Computed values

Within DFT-r2SCAN, NiCu₁₁Ge₄ (010) (P2₁/m) (remark: on (010), nearest to Ni) is found to have a r²SCAN barrier height Eb for dissociative chemisorption of gaseous H₂ of 0.06 eV.

Within DFT-r2SCAN, In₅Al₇N₇ (0001) (P3m1) (remark: on the first side of (0001), next to In) is found to have a r²SCAN barrier height Eb for dissociative chemisorption of gaseous H₂ of 1.39 eV, a transition-state energy ETS for dissociative adsorption of H₂ (r²SCAN) of 1.39 eV and an E_ads(dissociated H₂, adjacent fragments, r2SCAN) of 1.22 eV.

Within DFT-r2SCAN, the (100) surface of Tb3AlBr3 (Pm-3m) (remark: on the Tb2AlBr side of (100), nearest to Al and Tb) is found to have a r²SCAN barrier height Eb for dissociative chemisorption of gaseous H₂ of 0.18 eV, a dissociation barrier of adsorbed H₂ (r2SCAN) of 0.49 eV and a transition-state energy ETS for dissociative adsorption of H₂ (r²SCAN) of 0.18 eV.

(NO₂)IrF₆ (010) (Cmmm) was studied in DFT-r2SCAN (remark: on (010), nearest to F and N), where its r²SCAN barrier height Eb for dissociative chemisorption of gaseous H₂ equals 1.07 eV and its transition-state energy ETS for dissociative adsorption of H₂ (r²SCAN) equals 1.07 eV.

Within DFT-r2SCAN, AlZr₃Si₂Se₃ (001) (Pmmn) (remark: on (001), nearest to Se and Zr) is found to have a r²SCAN barrier height Eb for dissociative chemisorption of gaseous H₂ of 1.91 eV, a transition-state energy ETS for dissociative adsorption of H₂ (r²SCAN) of 1.91 eV and an E_ads(dissociated H₂, adjacent fragments, r2SCAN) of 1.66 eV.

NiCu₂Zn₂ (105) (I4/mmm) was studied in DFT-r2SCAN (remark: on (105), nearest to Ni), where its r²SCAN barrier height Eb for dissociative chemisorption of gaseous H₂ equals 0.07 eV.

Within DFT-r2SCAN, the (001) surface of TiPt2Zn (Pmmn) (remark: on (001), next to Ti) is found to have a r²SCAN barrier height Eb for dissociative chemisorption of gaseous H₂ of 0.07 eV, a dissociation barrier of adsorbed H₂ (r2SCAN) of 0.34 eV and a transition-state energy ETS for dissociative adsorption of H₂ (r²SCAN) of 0.07 eV.

Within DFT-r2SCAN, Nb₇As₂S₁₄ (010) (P2₁) (remark: on the second side of (010), nearest to As and S) is found to have a r²SCAN barrier height Eb for dissociative chemisorption of gaseous H₂ of 0.84 eV and a transition-state energy ETS for dissociative adsorption of H₂ (r²SCAN) of 0.84 eV.

The (0001) surface of Os5Pd2 (R-3m) was studied in DFT-r2SCAN (remark: on (0001), with the saddle 0.04 eV below the gas), where its r²SCAN barrier height Eb for dissociative chemisorption of gaseous H₂ equals 0 eV.

Y₂MgNSe₂F (11-2) (P2₁/m) was studied in DFT-r2SCAN (remark: on (11−2), next to N and Y), where its r²SCAN barrier height Eb for dissociative chemisorption of gaseous H₂ equals 0.28 eV, its dissociation barrier of adsorbed H₂ (r2SCAN) equals 0.44 eV, its transition-state energy ETS for dissociative adsorption of H₂ (r²SCAN) equals 0.28 eV and its E_ads(dissociated H₂, adjacent fragments, r2SCAN) equals -0.15 eV.

Within DFT-r2SCAN, the (131) surface of TiGe2 (Cmcm) (remark: on (131), next to Ti) is found to have a r²SCAN barrier height Eb for dissociative chemisorption of gaseous H₂ of 0.23 eV, a dissociation barrier of adsorbed H₂ (r2SCAN) of 0.63 eV and a transition-state energy ETS for dissociative adsorption of H₂ (r²SCAN) of 0.23 eV.

CuNi(CN)₄ (001) (Cmcm) was studied in DFT-r2SCAN (remark: on (001), next to Cu and N), where its r²SCAN barrier height Eb for dissociative chemisorption of gaseous H₂ equals 1.29 eV, its E_ads(dissociated H₂, adjacent fragments, r2SCAN) equals 1.19 eV and its transition-state energy ETS for dissociative adsorption of H₂ (r²SCAN) equals 1.29 eV.

Within DFT-r2SCAN, the (110) surface of Y3GaO6 (Cmc21) (remark: on (110), next to O and Y) is found to have a r²SCAN barrier height Eb for dissociative chemisorption of gaseous H₂ of 0.39 eV, a dissociation barrier of adsorbed H₂ (r2SCAN) of 0.53 eV, a transition-state energy ETS for dissociative adsorption of H₂ (r²SCAN) of 0.39 eV and an E_ads(dissociated H₂, adjacent fragments, r2SCAN) of -0.05 eV.

MgZn₂O₃ (10-10) (P31m) was studied in DFT-r2SCAN (remark: on (10−10), next to Mg and O), where its r²SCAN barrier height Eb for dissociative chemisorption of gaseous H₂ equals 0.14 eV, its dissociation barrier of adsorbed H₂ (r2SCAN) equals 0.34 eV, its transition-state energy ETS for dissociative adsorption of H₂ (r²SCAN) equals 0.14 eV and its E_ads(dissociated H₂, adjacent fragments, r2SCAN) equals 0.11 eV.

Within DFT-r2SCAN, Cu₂NiSn (110) (F-43m) (remark: on (110), nearest to Ni) is found to have a r²SCAN barrier height Eb for dissociative chemisorption of gaseous H₂ of 0.13 eV.

Within DFT-r2SCAN, Ta₂V₃S₈ (11-1) (C2/m) (remark: on the S side of (11−1), next to S and V) is found to have a r²SCAN barrier height Eb for dissociative chemisorption of gaseous H₂ of 0.85 eV, a dissociation barrier of adsorbed H₂ (r2SCAN) of 1.06 eV, a transition-state energy ETS for dissociative adsorption of H₂ (r²SCAN) of 0.85 eV and an E_ads(dissociated H₂, adjacent fragments, r2SCAN) of 0.74 eV.